Simulation summary

Q³ α-cristobalite SiO2(101) surface (4.9 SiOH nm⁻²), band of the bend of OH bonded to Si (mixed with the Si-O stretch of OH bonded to Si; motion of the slab's own bonds; the higher in wavenumber of 2 such; 2 modes per cell) at the reacting site before the step O-SiMe3* + MoO2Cl2 → O-MoO2Cl* + SiMe3Cl (earlier: SiMe3(NMe2) binds at O-H and loses NMe2 as HNMe2), 1.6 nm² cell by rev-vdW-DF2 (remark: not checked against measurements) → out-of-plane IR intensity per cell 14 km/mol